ZrPtGa2 (Pnma) was studied in r²SCAN, where its lattice constant a equals 6.623 Å, its lattice constant b equals 4.082 Å, its lattice constant c equals 9.904 Å, its density equals 10.56 g/cm³, its mean distance to the nearest neighbour equals 2.621 Å and its shortest distance between two atoms equals 2.538 Å.
Within PBEsol+DMFT, Zn at the Cr position (site 2 of 2) in RhCr3S6 (#148) (1 of 9 replaced) is found to have a largest lasting moment of a d shell in the paramagnet of 2.914 μB and a largest instantaneous moment of a d shell of 3.185 μB.
Y5Ir2 (#15) was studied in r²SCAN, where its shortest distance between two atoms equals 2.738 Å.
Within GGA-PBEsol, the (101) surface of C3A (Ca3Al2O6) (#139) (film thickness 7.2 Å) is found to have an electron affinity of 2.21 eV.